First-principles data

Crystal	Symmetry	System	Functional	Remark	Result
interstitial H in amorphous In-Ga-Zn oxide (In:Ga:Zn = 5:1:3)	-	charge -1, as a hydroxyl whose O is bonded to Ga at 1.91 Å, Zn at 2.00 Å, Zn at 2.10 Å, with the next O 1.32 Å from H	r2SCAN meta-GGA	a learned potential made the glass; this method's wavenumbers just missed their lab check	harmonic O-H stretch wavenumber 1496 cm-1; O-H bond length 1.102 Å; Bader charge of H 0.63 e
gas-phase dissociation SiCl3(OiPr)⁺ → SiCl3 + OiPr⁺ (rearranged)	-	-	ωB97M-V//ωB97X-D3(BJ)	not checked against measurements	dissociation energy at 0 K 0.61 eV
reaction Al(CH3)(Cp)* → Al(CH3)* + (Cp)* on Al/Ni-terminated NiAl(110)	-	-	optB88-vdW//rev-vdW-DF2	this method puts whole depositions too far uphill	reaction energy (each species adsorbed separately) 0.02 eV
TiC	Fm-3m	Co migration by the vacancy mechanism, on Ti's site, paired with a vacancy of Ti	r2SCAN meta-GGA	-	Bader charge of Co (in the lowest state) 0.64 e; magnetic moment of Co (in the lowest state) 0.0 μB; relaxation volume (in the lowest state) -5.0 Å³; shortest Co-C distance (in the lowest state) 1.97 Å
a-SiO$_2$ with a low mass density	-	one Ar atom, at one cell's lowest site, centred 3.45 Å from the nearest atom of the undisturbed glass, closest contact Ar to O 3.46 Å	PBE0-D3(BJ) on r²SCAN+rVV10 geometries	not checked against measurements; the glass is a bond-switching model	solution energy (from the free gas, negative if bound) -0.25 eV
c-silicon	-	C–H complex (C$_{i}$–H$_{i}$), charge -1, C1 symmetry, local vibrational mode: the 5th highest of 6	r2SCAN meta-GGA	-	isotope shift of the harmonic wavenumber (¹³C in place of ¹²C at the defect's C) -19.2 cm-1; isotope shift of the harmonic wavenumber (³⁰Si in place of ²⁸Si at a Si 1.88 Å from the defect's C) -4.0 cm-1
anatase titanium dioxide	#141	Cr interstitial	HSE06 hybrid DFT	a lower state may be missing; this method missed its lab check on levels	zero phonon line (hole capture at charge +3) 2.37 eV; relaxation energy (hole capture at charge +3) 1.43 eV; mean phonon energy (hole capture at charge +3) 69 meV; lower bound on the Huang Rhys factor (hole capture at charge +3) 20.8; classical barrier to nonradiative capture (hole capture at charge +3) 0.15 eV; emission peak if radiative (hole capture at charge +3) 0.94 eV
reaction Ti(cyclo[CCHCHCHCH])(N(CH3)2)3* → Ti(N(CH3)2)3* + cyclo[CCHCHCHCH]* on Si-terminated C54-TiSi2(111)	-	-	optB88-vdW//rev-vdW-DF2	this method puts whole depositions too far uphill; the surface itself rearranges	reaction energy (each species adsorbed separately) -0.13 eV
O2 adsorbed on Ru(0001) precovered with 2.5 acac per nm²	-	1.59 nm² cell, acac: acetylacetonate	r²SCAN+rVV10//rev-vdW-DF2	the same calculation in rev-vdW-DF2 missed its lab check on clean surfaces; an adsorbed state may be short-lived	adsorption energy (negative if bound) -2.65 eV
amorphous indium gallium zinc oxide with an atomic ratio of In:Ga:Zn = 4:2:3	-	O atom (bonded to 1 In and 2 Ga; 3.68 Å from the defect) at an O vacancy (charge +2; the missing O was bonded to 3 In; nearest metals In at 2.3 Å, In at 2.4 Å, In at 2.7 Å, Ga at 3.0 Å and Zn at 3.1 Å)	r2SCAN meta-GGA	not checked against measurements; a learned potential made the glass; includes a lasting rearrangement of the glass; without the cell's charged background, about 0.2 eV higher per unit of positive charge; with the core hole its sign may differ	initial-state O 1s binding-energy shift (relative to its element's mean in the defect-free film) 0.08 eV; initial-state O 1s binding-energy shift (relative to the same atom without the defect) -0.14 eV
dissociation of BHN(C(CH$_3$)(NCH(CH$_3$)$_2$))(CH(CH$_3$)$_2$)* into iPr-amd* and BH* on the Cu(111) surface	-	iPr-amd: N,N'-diisopropylacetamidinate	optB88-vdW//rev-vdW-DF2	not checked against measurements	reaction energy (each species adsorbed separately) 1.00 eV
gas-phase ion-pair formation e⁻ + Mo(NtBu)F2 → Mo(NtBu)F⁺ + F⁻ + e⁻	-	-	PBE0-D3(BJ)//ωB97X-D3(BJ)	not checked against measurements	thermochemical threshold energy at 0 K 9.47 eV
free-standing (001) slab of polar orthorhombic (Pca21) HfO$_2$ with 6 cation layers	-	polar axis c, bare, faces named by its polarization as cut	PBEsol on r²SCAN+rVV10 geometries	not checked against measurements; the film left that phase as it relaxed, and what it became depends on the search	excess energy per surface area (mean of both faces, relative to the crystal) 1.498 J/m²; energy relative to the bulk monoclinic (P21/c) phase 468.2 meV per cation; vacuum level at the polarization's positive face minus that at its negative face 0.00 eV
decomposition of surface-bound RhI$_3$ to surface-bound RhI$_2$ and iodine adatom on Rh(111)	-	-	optB88-vdW//rev-vdW-DF2	the same calculation in rev-vdW-DF2 missed its lab check	activation barrier from the adsorbed reactant 0.16 eV; energy of the transition state relative to the gas-phase reactant -6.20 eV
bare W(110)	-	bis(tert-butylimido)bis(dimethylamido)molybdenum adsorbed on a full inhibitor layer of aniline (bound by aniline → C6H6N* + ½ H2; 2.0 per nm²), less one molecule per cell,, 1.48 nm² cell, gas at 10 Pa	transition-state theory on optB88-vdW//r²SCAN+rVV10	not checked against measurements; with estimated vibrations	log10 of the equilibrium fractional coverage by the intact molecule, ignoring reactions (250 °C) 0.0
the gas-phase dissociative electron attachment e⁻ + W(NtBu)(NMe2)2 → W(NtBu)(NMe2) + NMe2⁻	-	-	ωB97M-V//ωB97X-D3(BJ)	not checked against measurements; a ground state's spin is unsure	thermochemical threshold energy at 0 K 3.63 eV